At the HISS level, orthorhombic Al3PtTiW (Amm2, #38) (remark: without LO-TO splitting) shows a top zone-centre optical mode of 387 cm⁻¹.